| formula | case | method | remark | result |
|---|---|---|---|---|
| polar Pca2₁ HfO2 with cation-site fractions of 6.25% Si and 6.25% Ti | stress-free, one quasi-random Hf28Si2Ti2O64 cell, single domain, axis 1 the long one and 3 along the polarization as counted from fluorite | r2SCAN+rVV10 | not checked against measurements; the polar phase is strongly distorted; uncertain, as one strain is very soft | piezoelectric charge constant d33 -8.4 pm/V; piezoelectric charge constant d31 -15.7 pm/V; piezoelectric charge constant d32 4.6 pm/V; piezoelectric charge constant d15 -13.0 pm/V; piezoelectric charge constant d24 9.3 pm/V |
| ZnO (wurtzite), Co content 4.17% of cation sites | stress-free, one quasi-random Zn46Co2O48 cell, single domain | HSE06 | the same calculation in r2SCAN+rVV10 missed its lab check | piezoelectric charge constant d33 9.9 pm/V; piezoelectric charge constant d31 -4.8 pm/V; piezoelectric charge constant d15 -10.1 pm/V; d33,f of a substrate-clamped film along the c axis 5.27 pm/V |
| polar orthorhombic (Pca21) HfO2 with Y on 3.12% of the cation sites and P on 3.12% of the cation sites | stress-free, one quasi-random Hf30YPO64 cell, single domain, axis 1 the long one and 3 along the polarization as counted from fluorite | r2SCAN+rVV10 | not checked against measurements | piezoelectric charge constant d33 -1.5 pm/V; piezoelectric charge constant d31 -3.4 pm/V; piezoelectric charge constant d32 -2.0 pm/V; piezoelectric charge constant d15 -2.3 pm/V; piezoelectric charge constant d24 7.1 pm/V; d33,f of a substrate-clamped film along the c axis -3.28 pm/V |
| Hf0.5Zr0.5O2:Tm (Pca2₁, 12.5% cation-site substitution, 3.12% of O sites vacant for charge balance) | stress-free, one quasi-random Hf14Zr14Tm4O62 cell, single domain, axis 1 the long one and 3 along the polarization as counted from fluorite | PBEsol | not checked against measurements; functionals disagree widely | piezoelectric charge constant d33 -1.2 pm/V; d33,f of a substrate-clamped film along the c axis -1.41 pm/V |
| polar Pca2₁ Hf0.5Zr0.5O2 with cation-site fractions of 6.25% Mg and 6.25% W | stress-free, one quasi-random Hf14Zr14Mg2W2O64 cell, single domain, axis 1 the long one and 3 along the polarization as counted from fluorite | r2SCAN | not checked against measurements | piezoelectric charge constant d33 -2.1 pm/V; piezoelectric charge constant d31 -7.4 pm/V; piezoelectric charge constant d32 -1.7 pm/V; piezoelectric charge constant d15 -5.7 pm/V; piezoelectric charge constant d24 7.7 pm/V; d33,f of a substrate-clamped film along the c axis -4.25 pm/V |
| C-substituted o-ZrO2 (Pca2₁, polar) with C on 3.12% of anion sites and compensating vacancies on 3.12% of O sites | stress-free, Zr32C2O60 cell, single domain, axis 1 the long one and 3 along the polarization as counted from fluorite | r2SCAN+rVV10 | not checked against measurements | piezoelectric charge constant d33 -1.0 pm/V; piezoelectric charge constant d31 -0.2 pm/V; piezoelectric charge constant d32 -2.8 pm/V; piezoelectric charge constant d15 -0.3 pm/V; piezoelectric charge constant d24 13.1 pm/V; d33,f of a substrate-clamped film along the c axis -2.03 pm/V |
| polar orthorhombic (Pca21) Hf0.5Zr0.5O2 with Gd on 12.5% of the cation sites and F on 6.25% of the anion sites | stress-free, one quasi-random Hf14Zr14Gd4O60F4 cell, single domain, axis 1 the long one and 3 along the polarization as counted from fluorite | r2SCAN+rVV10 | not checked against measurements | piezoelectric charge constant d33 -2.7 pm/V; piezoelectric charge constant d31 -1.7 pm/V; piezoelectric charge constant d32 -2.2 pm/V; piezoelectric charge constant d15 -2.0 pm/V; piezoelectric charge constant d24 7.7 pm/V; d33,f of a substrate-clamped film along the c axis -3.99 pm/V |
| w-Zn0.67Mg0.33O with 4.17% In and 2.08% compensating vacancies on the cation sublattice | stress-free, one quasi-random Zn29Mg16In2O48 cell, single domain | LDA | the same calculation in r2SCAN+rVV10 missed its lab check; functionals disagree widely | piezoelectric charge constant d33 22.3 pm/V; d33,f of a substrate-clamped film along the c axis 10.74 pm/V |
| polar Pca2₁ HfO2 with cation-site fractions of 12.5% Y and 6.25% W | stress-free, one quasi-random Hf26Y4W2O64 cell, single domain, axis 1 the long one and 3 along the polarization as counted from fluorite | HSE06 | not checked against measurements | piezoelectric charge constant d33 -2.3 pm/V; piezoelectric charge constant d31 -7.5 pm/V; piezoelectric charge constant d32 -1.2 pm/V; piezoelectric charge constant d15 -6.0 pm/V; piezoelectric charge constant d24 4.5 pm/V; d33,f of a substrate-clamped film along the c axis -4.26 pm/V |
| polar orthorhombic (Pca21) ZrO2 with Si on 3.12% of the cation sites and Ce on 3.12% of the cation sites | stress-free, one quasi-random Zr30SiCeO64 cell, single domain, axis 1 the long one and 3 along the polarization as counted from fluorite | HSE06 | not checked against measurements; uncertain, as one strain is very soft | piezoelectric charge constant d33 -2.1 pm/V; piezoelectric charge constant d31 -6.1 pm/V; piezoelectric charge constant d32 -2.6 pm/V; piezoelectric charge constant d15 -7.7 pm/V; piezoelectric charge constant d24 11.1 pm/V |
| polar Pca2₁ Hf0.5Zr0.5O2 with cation-site fractions of 3.12% Sr and 6.25% Ta | stress-free, one quasi-random Zr15Hf14Ta2SrO64 cell, single domain, axis 1 the long one and 3 along the polarization as counted from fluorite | r2SCAN+rVV10 | not checked against measurements | piezoelectric charge constant d33 -2.4 pm/V; piezoelectric charge constant d31 -3.0 pm/V; piezoelectric charge constant d32 -2.3 pm/V; piezoelectric charge constant d15 -2.4 pm/V; piezoelectric charge constant d24 8.4 pm/V; d33,f of a substrate-clamped film along the c axis -4.08 pm/V |
| polar orthorhombic (Pca21) Hf0.5Zr0.5O2 with Se on 6.25% of the anion sites | stress-free, one quasi-random Hf16Zr16O60Se4 cell, single domain, axis 1 the long one and 3 along the polarization as counted from fluorite | LDA | not checked against measurements | piezoelectric charge constant d33 -1.0 pm/V; piezoelectric charge constant d31 3.6 pm/V; piezoelectric charge constant d32 -9.7 pm/V; piezoelectric charge constant d15 -2.8 pm/V; piezoelectric charge constant d24 12.5 pm/V; d33,f of a substrate-clamped film along the c axis -3.86 pm/V |
| gadolinium- and silicon-doped Pca2_1 Hf0.5Zr0.5O2 with the two dopants on 12.5% and 6.25% of the cation sites respectively and 3.12% of the O sites vacant for charge compensation | stress-free, one quasi-random Hf13Zr13Gd4Si2O62 cell, single domain, axis 1 the long one and 3 along the polarization as counted from fluorite | HSE06 | not checked against measurements; the polar phase is strongly distorted; a more distorted form of the stress-free polar phase is lower | piezoelectric charge constant d33 -3.4 pm/V; piezoelectric charge constant d31 -6.8 pm/V; piezoelectric charge constant d32 -0.9 pm/V; piezoelectric charge constant d15 -0.9 pm/V; piezoelectric charge constant d24 6.5 pm/V; d33,f of a substrate-clamped film along the c axis -5.07 pm/V |
| wurtzite ZnS with Mg on 4.17% of the cation sites | stress-free, one quasi-random Zn46Mg2S48 cell, single domain | LDA | not checked against measurements | piezoelectric charge constant d33 2.3 pm/V; piezoelectric charge constant d31 -1.5 pm/V; piezoelectric charge constant d15 -4.0 pm/V; d33,f of a substrate-clamped film along the c axis 1.36 pm/V |
| polar orthorhombic (Pca21) HfO2 with S on 1.56% of the anion sites | stress-free, Hf32O63S cell, single domain, axis 1 the long one and 3 along the polarization as counted from fluorite | LDA | not checked against measurements | piezoelectric charge constant d33 -2.9 pm/V; piezoelectric charge constant d31 -1.3 pm/V; piezoelectric charge constant d32 -1.8 pm/V; piezoelectric charge constant d15 -1.6 pm/V; piezoelectric charge constant d24 7.8 pm/V; d33,f of a substrate-clamped film along the c axis -3.99 pm/V |
| polar Pca2₁ HfO2 with cation-site fractions of 9.38% La and 9.38% V | stress-free, one quasi-random Hf26La3V3O64 cell, single domain, axis 1 the long one and 3 along the polarization as counted from fluorite | r2SCAN+rVV10 | not checked against measurements; the polar phase is strongly distorted | piezoelectric charge constant d33 -6.6 pm/V; piezoelectric charge constant d31 -45.4 pm/V; piezoelectric charge constant d32 -2.6 pm/V; piezoelectric charge constant d15 -26.7 pm/V; piezoelectric charge constant d24 10.6 pm/V; d33,f of a substrate-clamped film along the c axis -9.85 pm/V |
| polar Pca2₁ ZrO2 with cation-site fractions of 12.5% Sc and 6.25% Mo | stress-free, one quasi-random Zr26Sc4Mo2O64 cell, single domain, axis 1 the long one and 3 along the polarization as counted from fluorite | HSE06 | not checked against measurements; uncertain, as one strain is very soft | piezoelectric charge constant d33 -3.6 pm/V; piezoelectric charge constant d31 -12.0 pm/V; piezoelectric charge constant d32 -2.3 pm/V; piezoelectric charge constant d15 -11.9 pm/V; piezoelectric charge constant d24 3.6 pm/V |
| GaN (wurtzite), Fe content 4.17% of cation sites | stress-free, one quasi-random Ga46Fe2N48 cell, single domain | HSE06 | the same calculation in r2SCAN+rVV10 missed its lab check | piezoelectric charge constant d33 2.6 pm/V; piezoelectric charge constant d31 -1.4 pm/V; piezoelectric charge constant d15 -2.9 pm/V; d33,f of a substrate-clamped film along the c axis 1.94 pm/V |
| polar Pca2₁ HfO2 with cation-site fractions of 3.12% Mg and 6.25% Ta | stress-free, one quasi-random Hf29Ta2MgO64 cell, single domain, axis 1 the long one and 3 along the polarization as counted from fluorite | r2SCAN | not checked against measurements | piezoelectric charge constant d33 -1.6 pm/V; piezoelectric charge constant d31 -4.5 pm/V; piezoelectric charge constant d32 -1.6 pm/V; piezoelectric charge constant d15 -3.7 pm/V; piezoelectric charge constant d24 6.6 pm/V; d33,f of a substrate-clamped film along the c axis -3.24 pm/V |